Computed values

When a B–H defect pair (B(Si)–Hᵢ) in β-Si₃N₄ [P6₃/m] (charge 0, atom: N with 1 H at 1.01 Å and 2 Si at 1.71 Å, 1.0 Å from the defect) is calculated with r2SCAN ΔSCF (remark: such values missed their lab check), the nitrogen 1s core-electron binding energy minus its value at the same site in the defect-free lattice is 0.00 eV, the N 1s core-level binding energy shift relative to the average over N sites in the perfect crystal is -0.31 eV, the initial-state component of the nitrogen 1s XPS chemical shift, referenced to the same crystallographic site in the defect-free host is -0.21 eV and the final-state relaxation contribution to the N 1s BE shift from the perfect-lattice value at the same site is 0.21 eV.
We ran transition-state theory on ωB97M-V//r2SCAN+rVV10 on the reaction O-H* + Ru(tmm)(CO)3 → O-Ru(CO)3(tmm·H)* (Ru(tmm)(CO)3 = tricarbonyl(trimethylenemethane)ruthenium) at a full inhibitor layer of (dimethylamino)dimethyl(octyl)silane (bound by SiMe2(nOct)(NMe2) + H* → SiC10H23* + C2H7N; 0.7 per nm²) on methylated a-SiO₂ (SiOCH model) with 2.8 Si-CH₃ and 1.4 OH per nm² (1.45 nm² surface unit cell, gas-phase pressure of 10 Pa) (remark: not checked against measurements; one patch of a glass that a learned potential made; the slab may have a lower form; with estimated vibrations) and found that its decadic logarithm of the rate coefficient in s⁻¹ for reaction out of the adsorbed state at 250 °C is -13.1.
When monoclinic (P21/c) ZrO2 with In on 3.12% of the cation sites and Nb on 3.12% of the cation sites (stress-free, one quasi-random Zr30InNbO64 cell) is calculated with DFT-PBEsol (remark: not checked against measurements), the ε∞ (mean) is 5.35.
We ran LC-ωPBE-D3(BJ)/SMD//B3LYP-D4 with no outer waters on the aqueous conversion of [Ca(HO2)(OH)(H2O)5] (distorted pentagonal bipyramidal, singlet, ligand bound by 1 OH, protonated at coordinated O) to [Ca(HO2)(OH)(H2O)6] (square antiprismatic, singlet, ligand bound by 1 O, protonated at O) (balanced by liquid water; ligand, in any protonation state: peroxide) (remark: not checked against measurements) and found that its ΔG⦵ at 25 °C is 22.1 kJ mol⁻¹.
We ran transition-state theory on HSE06-D3(BJ)//r2SCAN+rVV10 on MoCl5 adsorbed on hydroxylated m-ZrO₂(1̄11) with 4.5 bridging OH/nm² (1.33 nm² surface unit cell, gas-phase pressure of 10 Pa) (remark: not checked against measurements; includes a rearrangement of the surface) and found that its log10 of the fractional coverage of physisorbed or chemisorbed intact molecules in equilibrium with the gas at 250 °C, not counting reactions is 0.0.
We ran ωB97M-V without VV10//ωB97X-D3(BJ) on gaseous RhO3 (name: rhodium trioxide) (remark: not checked against measurements; spin-contaminated) and found that its mean static electronic polarizability volume α′ is 6.89 Å3.
We ran r2SCAN-D4//ωB97X-D3(BJ) on gaseous CBr2I2 (name: dibromodiiodomethane) (remark: this method's mean absolute error is over its lab check's limit) and found that its ionization energy without geometry relaxation is 8.83 eV.
When Ti(CH₃)₂* → Ti(CH₃)* + CH₃* on N/Ti-terminated TiN(100) is calculated with rev-vdW-DF2 (remark: this method puts whole depositions too far uphill), the energy of reaction with all species adsorbed separately is 1.41 eV.
When a Ti atom (in ClTi; bonded to Cl, and to 3 Ru of the surface) of the adsorbed product of the step TiCl2* → TiCl* + Cl* (earlier: TiCl4 dissociates at its bond to Cl, then the fragment gives Cl to the face) on pristine Ru(0001) (areal coverage of 0.99 per square nanometer) is calculated with r2SCAN ΔSCF on r2SCAN+rVV10 geometries (remark: not checked against measurements; the product may have lower forms; less sure for a transition metal in a compound), the Ti 2p3/2 chemical shift from titanium bonded to 4 Cl in the free TiCl₄ molecule, vacuum-referenced by adding the adsorbate-free surface's work function is -5.74 eV, the initial-state contribution to ΔCEBE(Ti 2p3/2) w.r.t. Ti bonded to 4 Cl in an isolated TiCl₄ molecule, with the work function φ of the adsorbate-free slab added is -2.23 eV and the screening contribution ΔE_scr to the Ti 2p3/2 XPS shift from Ti with 4 Cl nearest neighbours in TiCl₄ vapour, after adding the surface's pre-adsorption work function is -3.51 eV.
We ran B2GP-PLYP-D3(BJ)//ωB97X-D3(BJ) on the dipolar dissociation (DD) channel e⁻ + GeOBr → O⁻ + [GeBr]⁺ + e⁻ (gas phase) (remark: not checked against measurements) and found that its 0 K thermochemical limit for the reaction is 9.81 eV.
We ran rev-vdW-DF2 on O in-diffusion at Al/Co-terminated CoAl(110) (1.5 O nm⁻², initial state: lowest-energy site ≤ 2.15 Å deep, final state: lowest-energy site 2.15–4.3 Å deep) (remark: not checked against measurements) and found that its overall electronic energy barrier (w/o ZPVE) is 0.75 eV, its ΔZPE‡ is -0.02 eV and its kinetic prefactor (300 °C) is 7.5e+12 s⁻¹.
We ran B2GP-PLYP-D3(BJ)//ωB97X-D3(BJ) on the gas-phase dissociative electron attachment e⁻ + RuHF2 → RuF2⁻ + H (remark: not checked against measurements) and found that its 0 K thermochemical limit for the reaction is 0.22 eV.
When the scission of the B–O bond in the borosilicate glass model cluster B(OH)F-OSi(OH)₃ by aqueous OH⁻ (extra explicit waters: 3, etchant: 1 M, mechanism: associative) is calculated with LC-ωPBE-D3(BJ)/SMD//B3LYP-D4 (remark: this method missed its lab check; the change with temperature is unreliable), the log10 of the pseudo-first-order Eyring rate constant per bond in s⁻¹ at 80 °C and 1 mol/L etchant is 2.7.
When Al₂O₃ [R3̄c] (corundum lattice, balanced biaxial tensile strain parallel to (101̄0), unconstrained out of plane) is calculated with DFT-r2SCAN (remark: not checked against measurements; approximate; only a few wavevectors were tested), the elastic-instability-limited theoretical strength (true stress) is 31.9 GPa and the nominal biaxial strain at the first lattice instability is 8.0 %.
When a Cu atom occupying an Al lattice site (Cu(Al)) in AlTiN₂ [I4₁/amd] (alloy with an ordered atomic arrangement) is calculated with RPBE on r2SCAN geometries (remark: not checked against measurements), the defect formation energy of dissolved Cu, chemical potentials fixed by bulk Cu and bulk Al is 2.87 eV.
We ran LAK on r2SCAN geometries on an O atom (bonded to 2 In and 1 Ga; 2.66 Å from the defect) at interstitial H (charge +1; as a hydroxyl; nearest metals In at 2.6 Å, In at 2.7 Å, In at 2.7 Å, Zn at 2.8 Å and Ga at 3.2 Å) in amorphous phase of In-Ga-Zn-O with 2:1:1 cation stoichiometry (remark: such values missed their lab check; a learned potential made the glass) and found that its ¹⁷O C_Q is 3.31 MHz.
When the reaction Mo(N(CH3)2)* + H* → Mo* + HN(CH3)2* on Mo(111) is calculated with harmonic transition-state theory on r2SCAN+rVV10//rev-vdW-DF2 (remark: the same calculation in rev-vdW-DF2 missed its lab check on barriers), the log10 of the reverse rate coefficient in s⁻¹ per surface site at 300 °C, for unit coverages of the reacting species is 7.7.
When interstitial H in amorphous In-Ga-Zn oxide (In:Ga:Zn = 2:1:2) (mean over 3 sites with 1 In + 2 Zn around the hydroxyl's O, Fermi level at the conduction band minimum, against ½H2) is calculated with DFT-HSE06 (remark: a learned potential made the glass; not checked against measurements), the charged-state formation energy (q = +1) is -0.94 eV.
We ran ωB97M-V/SMD//B3LYP-D4 on the oxidation of the Ge–H bond in Ge(OH)₃-H by HO₂⁻ in water (reactants plus 3 explicit H2O, etchant conc. 1 M, multistep oxidative route) (remark: this method missed its lab check; probably too high, as this functional overestimates saddles with a long O-O bond; ωB97M-V's barriers for Ge and SiGe are far above those from measured etch rates) and found that its ΔG‡(25 °C, largest rise from reactants or any earlier minimum) is 94.6 kJ mol⁻¹, its log10 of the pseudo-first-order Eyring rate constant per bond in s⁻¹ at 25 °C and 1 mol/L etchant is -3.8 and its base-10 logarithm of the second-order rate constant per bond in L/(mol·s) from the Eyring equation at 25 °C and infinite dilution is -3.6.
When the reaction butanal → C4H7O* + H* (as an enolate) on Mo native oxide, modeled as a-MoO₃ with 4.1 OH/nm² (surface cell area 1.46 nm²) is calculated with optB88-vdW//r2SCAN+rVV10 (remark: not checked against measurements; one patch of a glass that a learned potential made), the ΔE, separated reactants → adsorbed products is -0.69 eV.
When Cu-site Zn at the energy barrier top for 1/6[112̄] shear on (111) in Cu [Fm3̄m] is calculated with RPBE on r2SCAN geometries (remark: not checked against measurements), the segregation energy at the site closest to the fault plane (negative = bound) is -0.026 eV.
When Mo(C6H6)2 adsorbed on amorphous HfO2 with 6.7 OH per nm² (coverage 0.84 per nm², intact) is calculated with r2SCAN+rVV10 (remark: not checked against measurements; one small patch, and a learned potential made the glass), the adsorption energy, negative when adsorption is favourable is -1.17 eV.
We ran ωB97M-V//ωB97X-D3(BJ) on gaseous Mo(PH3) (name: (phosphine)molybdenum) (remark: not checked against measurements; the ion is at best metastable) and found that its vertical photodetachment energy of the anion is 0.42 eV.
When an adlayer of CN on Al/Rh-terminated RhAl(110) (1.01 nm² cell) is calculated with RPBE//rev-vdW-DF2 (remark: not checked against measurements; at best metastable in rev-vdW-DF2; lies above a mixture of thinner and denser layers in rev-vdW-DF2; may be far too high, as forms that rebuild the surface were set aside), the E_f/adsorbate (mean) at 12.9 per nm², gas references CH₄, NH₃ and H₂ is 4.08 eV.
When the gas-phase reaction Zr(tBu)Cl3 → ZrCl3 + tBu is calculated with r2SCAN-D4//PBE0-D3(BJ) (remark: not checked against measurements), the BDE_298 is 234.6 kJ mol⁻¹.
We ran PBEsol on HSE06 geometries on Mn on Ga's site in InGaZnO4 [P2/m] (Ga and Zn ordered in rows, charge 0, spin 2, about Cs symmetry, nucleus: Ga with 5 O at 1.87 to 2.18 Å, 3.33 Å from the atom with the most spin, mean of 2 alike) and found that its ⁶⁹Ga nuclear quadrupole coupling eQV_zz/h is 10.2 MHz and its Voronoi spin population of the atom is 0.008 electrons.
When the gas-phase dissociation Ru(Me-amd) → Ru + Me-amd (Me-amd: N,N'-dimethylacetamidinato) is calculated with CCSD(T)//ωB97X-D3(BJ) (remark: not checked against measurements; a ground state's spin is unsure; an atom's spin-orbit lowering may be too small), the D_0 is 2.90 eV.
When a Si atom (bonded to 3 H and N, and to 2 W of the surface) of intact adsorbed trisilylamine on pristine W(110) (areal coverage of 0.88 per square nanometer) is calculated with r2SCAN+rVV10 (remark: partly dissociated, with a bond stretched by over 18%; at best metastable, as a reacted form is lower), the smallest bonded Si–H distance is 1.48 Å, the longest Si-H bond distance is 1.70 Å, the internuclear distance of the silicon-nitrogen bond is 1.83 Å, the adsorbate–surface Si–W bond length is 2.57 Å and the height h above the top non-H atom of the adsorbate-free slab is 2.0 Å.
We ran DD-r2SCAN on a Tc atom occupying a Si lattice site (Tc(Si)) in 4H-SiC (Si(k) site, total magnetization 2 μ_B (q = +1) and 1 μ_B (q = 0)) and found that its E(+/0) - E_VBM is 1.85 eV and its E_CBM - E(+/0) is 1.65 eV.
When the first transition state in the aqueous cleavage of the Si-C bond of Si(CH2SiH3)2F-CH2SiH3 (a cluster model of SiC or SiCO) by water (3 further explicit waters, in pure water, associative path; at this point: Si-O forms) is calculated with ωB97M-V/SMD//B3LYP-D4, the WBI of the Si–C bond to the leaving group is 0.74, the IAO atomic charge at the Si centre is 1.59 e, the IAO charge q(C) of the leaving atom is -1.09 e and the Wiberg index of the developing Si···O bond is 0.37.
When SiHI(a) → SiH(a) + I(a) on CoSi(100)-Co/Si is calculated with optB88-vdW//rev-vdW-DF2 (remark: not checked against measurements; a bond is so stretched that an adsorbate may be little more than its pieces), the energy of reaction with all species adsorbed separately is 0.17 eV.
We ran ωB97M-V/SMD//B3LYP-D4 with no outer waters and a literature proton hydration energy on the dissociation of aqueous [Zn(C₆H₅N₃)(H₂O)₅]²⁺ into [Zn(C₆H₄N₃)(H₂O)₅]⁺ and H⁺ (ligand, in any protonation state: benzotriazole) (remark: this method missed its lab check; the method's mean absolute error on like measurements is 4.1 log units) and found that its ionisation constant pKa at 25 °C is 4.1 and its standard molar Gibbs energy of reaction at 25 °C is 23.3 kJ mol⁻¹.